| crystal | symmetry | theory | result |
|---|---|---|---|
| NaSrTbCl6 | P-31c | r²SCAN+rVV10 | hole mass (in the ab plane) 16 m_e; hole mass (along c) 1.8 m_e |
| InLaCs₂Cl₆ | P2₁/c | r²SCAN+rVV10 | computed band gap 3.55 eV |
| Ga₂Rh | Pnma | r2SCAN meta-GGA | states at the Fermi level 0.18 per eV per atom |
| Fe3Pd | P4/mmm | r2SCAN meta-GGA | colour CIELAB (L*) 79; colour CIELAB (a*) 1; colour CIELAB (b*) -1; colour CIELAB (C*) 1 |
| SnPdCu₂Se₄ | I4̄2m | r2SCAN meta-GGA | interband ε2 (0.5 eV) 23; interband ε2 (0.75 eV) 24; interband ε2 (1 eV) 13; interband ε2 (1.25 eV) 6.6; interband ε2 (1.5 eV) 7.8; interband ε2 (2 eV) 5.1 |
| Li2(BF4)F | I41/amd | r²SCAN with spin–orbit coupling | r2SCAN gap with the coupling 8.64 eV |
| Y6CuTe5 | C2/m | r²SCAN+rVV10 | states at the Fermi level 0.29 per eV per atom |
| KMnAlF6 | Pnma | r²SCAN+U | net moment 0.00 μB/atom |
| AuGaSe2 | C2 | r²SCAN+rVV10 | volume 25.3 Å³/atom |
| FeEuSr₂O₅ | Fmmm | r²SCAN+U | electron mass (along a) 12 m_e; electron mass (along b) 16 m_e |
| Mn₂K₂Si₃O₉ | Pc | r²SCAN+U | energy of formation -2.72 eV/atom |
| C₈H₁₁FN₆O₇ | Cc | r²SCAN+rVV10 | mean Bader charge (C) 1.09 e; mean Bader charge (H) 0.51 e; mean Bader charge (O) -1.03 e; mean Bader charge (N) -1.06 e; mean Bader charge (F) -0.68 e |